ScPd5P (space group P4/mmm) by hybrid DFT (HSE06) => calculated electronic band gap 0.0 eV